Simulation summary

Q: What does r²SCAN give for Ga₂NAs (space group P3m1, no. 156) ((112̄0)-plane biaxial strain: +1%)?
A: The strain energy per atom is 1.478 meV per atom and the ⟨σ_∥⟩ (tension positive) is 1.784 GPa.

Task: estimate the LDA result for BaZn3Al (space group I4mm).
Answer: D(E) averaged from about 0.2 eV below to about 0.2 eV above E_F 0.644 states/eV per atom

Q: What does MACE-MPA-0 (machine-learned potential) give for Sn₂Pd₂Sr (space group C2/m, no. 12)?
A: The Hill shear modulus is 16.46 GPa, the Young's modulus (Voigt–Reuss–Hill average) is 44.88 GPa, the isotropic Poisson ratio (VRH) is 0.363, the polycrystalline P-wave velocity is 3.259 km s⁻¹, the aggregate shear-wave velocity V_S is 1.510 km s⁻¹ and the elastic-constant Debye temperature T_D is 173.8 K.

Q: What does PBEsol give for BiIn₂NaI₆ (space group R3, no. 146)?
A: The calculated smallest direct gap is 1.882 eV.

Q: What does r²SCAN give for MoAuLiSe₄ (space group I4̄, no. 82)?
A: The ρ_calc is 5.351 g/cm3, the average nearest-neighbor distance is 2.401 angstrom, the a-axis length is 5.866 angstrom, the lattice parameter c is 11.10 angstrom and the mean bond length between the Au site and its 4 nearest neighbours is 2.578 angstrom.

Q: What does r²SCAN give for In₄NP₂Sb (space group P4̄m2, no. 115) (remark: without LO-TO splitting)?
A: The top zone-centre optical mode is 378 cm^-1.

Q: What does HSE06 give for CoNbTi₄ (space group P4/mmm, no. 123) (sheared by +6.75% between the [001] and [100] axes)?
A: The magnetic moment is 0.2 Bohr magnetons per atom.

Q: What does PET-OMat-S (machine-learned potential) give for Pd₃Zr₃TiHf₂Mg₃ (space group Cmm2, no. 35)?
A: The average volume per atom is 20 Å³/atom.